{"formula": "AgHg2GaS4", "sg": "I-42m", "xc": "r2SCAN", "ε_∞ (r2SCAN)": 7.91}
{"formula": "Mg2Ge3O8", "sg": "P63mc", "xc": "HSE06", "theoretical lowest direct bandgap [eV]": 4.80}